Task: estimate the hybrid DFT (HSE06) result for radium actinium niobium oxide (Ra2AcNbO6) (R-3).
Answer: energy of formation -3.0 eV/atom

Q: What does DFT (r2SCAN) give for scandium cobalt boride (ScCo3B2) (P6/mmm) (spin polarization neglected)?
A: The energy of formation is -0.5 eV/atom.

Q: What does DFT (r2SCAN) give for La2OS2 (P2_1/c)?
A: The energy of formation is -3.0 eV/atom.

Task: estimate the DFT (r2SCAN) result for lithium zinc oxide (Li2ZnO2) (P-3m1).
Answer: energy of formation -1.8 eV/atom

Q: What does HSE06+D3 give for BiY2O4Cl (P4/mmm)?
A: The energy of formation is -2.6 eV/atom.

Q: What does DFT (r2SCAN) give for RuBe3 (Fm-3m)?
A: The energy of formation is -0.2 eV/atom.

Q: What does DFT (r2SCAN) give for TiCo2Be intermetallic (Fm-3m)?
A: The energy of formation is -0.3 eV/atom.

Q: What does r2SCAN+rVV10 give for Ta3CN (P3m1)?
A: The energy of formation is -0.9 eV/atom.

Q: What does r2SCAN+rVV10 give for potassium iron arsenide (KFe4As4) (Cmmm)?
A: The energy of formation is -0.2 eV/atom.

In the lab, AuIn2 (Fm-3m) shows a formation enthalpy of -18 kcal/mol (298.15 K).
Q: What does DFT (r2SCAN) give for AuIn2 intermetallic (P2_1/m)?
A: The energy of formation is -0.2 eV/atom.

Task: estimate the r2SCAN+rVV10 result for Ra3AsI3 (I4132).
Answer: energy of formation -1.8 eV/atom

Experimentally, CrCl3 (phase not stated) has a formation enthalpy of -556.5 kJ/mol (298 K).
Q: What does r2SCAN+U+rVV10 give for rhombohedral CrCl3?
A: The energy of formation is -1.4 eV/atom.